Calculated properties

Task: estimate the GGA-PBE result for As substituting for Ge (next to 2 Ge and 8 Mo) in Mo5Ge3 (I4/mcm) (8.33% As).
Answer: density of states within about 0.4 eV of the Fermi level 0.710 states/eV per atom

Task: estimate the LDA result for the (110) surface plane of YAlSi (Cmcm) (11.2 Å thick film) (remark: doubtful: it includes the strain energy of another functional's geometry).
Answer: surface energy 1.71 J/m²

Task: estimate the GGA-PBE result for the (100) surface plane of Sr₄Bi₂O (I4/mmm) (10.1 Å thick film).
Answer: ionization energy 2.76 eV

Q: What does r²SCAN give for the (100) surface plane of PtNiAl₂ (P2₁) (9.5 Å thick film)?
A: The work function is 4.56 eV.

Task: estimate the GGA-PBE result for the (010) surface plane of PdNiSi₂ (Pmc2₁) (11.7 Å thick film).
Answer: work function 4.22 eV

Q: What does GGA-PBE give for a neutral Cl vacancy in Cs2PdCl4 (P4/mmm) (28-atom cell)?
A: The net spin moment of the cell is 1 μB and the largest spin moment on one atom is 0.670 μB.

Q: What does PBE+D4 give for a nanosheet of tolbachite (CuCl₂) (number of layers: 3)?
A: The electron affinity is 6.06 eV.

Q: What does GGA-PBEsol give for Al3As2Sb (I-4m2)?
A: The volume is 24.9 Å³ per atom.

Q: What does GGA-PBEsol give for the (11-20) surface plane of Ga₂AlAs₃ (P3m1) (4.0 Å thick film)?
A: The mean distance to the nearest neighbour is 2.407 Å, the distance between the film's outermost nuclei is 2.526 Å and the shortest distance between two atoms is 2.403 Å.

Q: What does GGA-PBE give for Nb₆AlSb (Pm-3) (remark: doubtful)?
A: The density of states within about 0.4 eV of the Fermi level is 1.057 states/eV per atom.

Q: What does HSE06 give for a nanosheet of ordered AlTe₀.₅Se₀.₅ (R3m) (number of layers: 4) (remark: doubtful)?
A: The electron affinity is 4.07 eV.

Q: What does PBE+D3(BJ) give for a nanosheet of ordered HfSeTe₀.₇₅S₀.₂₅ (P3m1) (number of layers: 2) (remark: doubtful)?
A: The work function is 4.92 eV.